Calculated properties

crystal  space group  method  result
Na₂BiAtO₆  P2₁/c  r2SCAN  electron effective mass m* parallel to the reciprocal axis a* 0.31 m₀; electron effective mass me* along the b direction 0.50 m₀; conduction-band effective mass along c 0.76 m₀
Ti4C2AsTe  P-6m2  r2SCAN  N(EF) including spin-orbit coupling 0.43 per eV per atom
Cs₃CrF₇  Pbam  HSE06  computed minimum direct band gap 2.60 eV
Y₂Au₃Sn₂  R3̄m  r2SCAN  free-carrier plasma frequency 3.41 eV; rms electron group velocity at EF 5.41 ×10⁵ m/s; ρλ 24.1 ×10⁻¹⁶ Ω m²; lowest Drude plasma frequency 2.64 eV; largest principal plasma frequency 3.73 eV; resistivity scaling figure of merit ρλ for the best axis 20.2 ×10⁻¹⁶ Ω m²